DFT results

SCAN gives AsCHfTi (P$\bar{6}$m2, hexagonal) an average volume per atom of 14.3 Å³/atom. vdW-DF2 predicts that Mo$_3$Nb$_2$Ti (Cmm2, orthorhombic) has an average volume per atom of 17.6 Å³/atom. r²SCAN+SOC gives HfNb$_3$ (P4/mmm, tetragonal) an average volume per atom of 18.9 Å³/atom. LDA gives PtRh (Pmmn) an average volume per atom of 14.0 Å³/atom. r²SCAN+rVV10 predicts that Cl$_6$LiTc (C2/m, monoclinic) (remark: without LO-TO splitting) has an ω$_{max}$(Γ) of 368 1/cm. r2SCAN predicts that N$_2$TiZn (P3m1, trigonal) has an average electron effective mass of 1.69 m₀. r²SCAN+SOC gives Cd$_4$Se$_5$Sn (I4/mmm, tetragonal) an average volume per atom of 23.7 Å³/atom. HSE06 predicts that LaSeTeY (R3m, rhombohedral) has a calculated band-gap energy of 0.00 eV.